{"formula": "K₂N₂O₃S₃", "sg": "#6", "xc": "PBEsol", "d_avg (K site to first-shell neighbours) [angstrom]": 3.414}
{"formula": "CsK₃Se₆", "sg": "#8", "xc": "PBEsol", "d_avg (K site to first-shell neighbours) [angstrom]": 3.442}